Simulation summary

crystal  space group  system  method  formation energy per atom [eV/atom]
hexagonal CoAgAs  P-62m, hexagonal  -  r²SCAN+rVV10  0.2
monoclinic In2Ge3Sb2  Pm, monoclinic  -  r²SCAN+rVV10  -0.1
trigonal NiZrN2  P3m1, trigonal  -  DFT-r2SCAN  -0.9
LiCaSi2  Pnma  -  r²SCAN+rVV10  -0.5
RbNaCoMnSe3  P21/m  -  DFT-r2SCAN  -1.0
PtZrO4  P21/c  -  DFT-r2SCAN  -2.0
orthorhombic K3SrF5  Cmc2_1, orthorhombic  -  DFT-r2SCAN  -3.3
monoclinic CaLa2ZrSe6  C2/m, monoclinic  -  DFT-r2SCAN  -2.1
tetragonal Ca3La2Fe2Nb2As2N6S  I4/mmm, tetragonal  -  DFT-r2SCAN  -1.4
orthorhombic Mg4Ni2RuO8  Pmmn, orthorhombic  -  r²SCAN+U  -2.2
monoclinic BC6N  Cc, monoclinic  ISPIN = 1  DFT-r2SCAN  -0.3
monoclinic NiAu4S3  C2/m, monoclinic  -  r²SCAN+rVV10  -0.1